Calculated properties

Task: estimate the r2SCAN molecular dynamics result for the recoil ejection of HCl from the surface of hydroxylated monoclinic HfO2(001), with 7.6 bridging OH per nm², then modified (added HCl: 7.6 per nm²) (HCl kicked as a whole along the outward surface normal, no covalent bonds to the surface, Cl outermost, 1.06 nm² cell, 0 K) (remark: not checked against measurements).
Answer: kinetic energy left in the outward centre-of-mass motion of HCl once free of the surface, estimated for a recoil of 0.3624 eV 0.01 eV, kinetic energy left in the outward centre-of-mass motion of HCl once free of the surface, estimated for a recoil of 0.5152 eV 0.16 eV and kinetic energy left in the outward centre-of-mass motion of HCl once free of the surface, estimated for a recoil of 0.8586 eV 0.50 eV